Simulation summary

At the HSE06 level, C2Hf3Sb (P63/mmc) shows a density of states within about 0.4 eV of the Fermi level of 0.273 states/eV per atom. According to rVV10, CS2 (Pnma) has a lowest optical phonon at the zone centre (negative if imaginary) of 25.16 cm⁻¹. At the HSE06 level, Cd6InSb (I4/mmm) (on the lattice of Au6InSb) (remark: doubtful) shows a density of states within about 0.2 eV of the Fermi level of 0.294 states/eV per atom. At the r2SCAN level, RuSb2U (P4/nmm) shows a net moment of 0.57 μB/atom. According to r2SCAN, AuSbSn (F-43m) has an energy of formation of 0.03 eV/atom. According to PBEsol, MgSb4O8 (P-1) (on the lattice of MgBi4O8) has a hole mass (harmonic mean over directions) of 1.597 m_e and a median energy of the optical transitions of 4.801 eV. At the PBEsol level, BaSr2Mg3O6 (C2) (+4.5% shear strain between [100] and [010]) shows a hole mass (harmonic mean over directions) of 2.873 m_e, an energy relative to the unstrained cell of 3.926 meV/atom and a shear stress of 1.783 GPa. According to OFR2, CrHfN4Ti2 (R3m) (pressure: 2 GPa) has a net moment of 0.27 μB/atom. At the PET-OMat-S (machine-learned potential) level, Ag3Cr (Pm-3m) shows a shear modulus (Hill average) of 29.38 GPa, a Young's modulus (Hill average) of 78.51 GPa, an elastic constant C11 of 104.6 GPa, an elastic constant C12 of 67.64 GPa, an elastic constant C44 of 40.11 GPa and a Poisson's ratio (Hill average) of 0.336. At the r2SCAN level, CsRbCa2P2 (P4mm) shows a calculated smallest direct gap of 2.265 eV. At the MEAM (force field) level, Co6FeNi (Cmmm) shows a lowest optical phonon at the zone centre (negative if imaginary) of 149.2 cm⁻¹. According to optB88-vdW, GeHf3Ru3Si2 (P-62m) (remark: doubtful: it includes the strain energy of another functional's geometry) has an energy of formation of -0.77 eV/atom.